Task: estimate the ωB97M-V//ωB97X-D3(BJ) result for the gas-phase electron-impact dissociative ionization MnOCl2 + e⁻ → Cl⁺ + MnOCl + 2e⁻ (remark: not checked against measurements; spin-contaminated).
Answer: thermodynamic threshold (T = 0 K) 15.68 eV

Q: What does HSE06 (relaxed in HSE06) give for O interstitial in an amorphous In-Zn mixed oxide (In:Zn = 1:2 by moles of metal) (at a site where it rests at charge 0 as a peroxide ion, with O bonded to In at 2.23 Å, In at 2.32 Å, and O bonded to In at 2.19 Å, In at 2.29 Å, In at 2.41 Å) (remark: a learned potential made the glass; not checked against measurements, and a related check on crystals missed; the RPA puts such levels lower in energy; one site in one model)?
A: The E_CBM - E(0/2-) is 0.74 eV.